DFT results

Tc2P3 (100) (C2/m), 5.1 Å thin film; r²SCAN; DOS within ~0.2 eV of E_F: 0.537 states/eV per atom
TaRh3, (0001)-cut slab, approximately 11 Å thick, with Cu on the outermost Rh sites; SOGGA; DOS within ~0.2 eV of E_F: 0.543 states/eV per atom
SrAg2GaGe (I4mm); GGA-PBEsol; DOS within ~0.2 eV of E_F: 0.405 states/eV per atom; VRH shear modulus G: 30.88 GPa; E_Hill: 80.75 GPa; single-crystal elastic constant C11: 120.6 GPa; single-crystal elastic constant C12: 23.49 GPa; single-crystal elastic constant C13: 58.49 GPa
RuIrCu, (101) film, about 10 Å thick, with Rh for the outermost Cu; GGA-PBEsol; DOS within ~0.2 eV of E_F: 1.076 states/eV per atom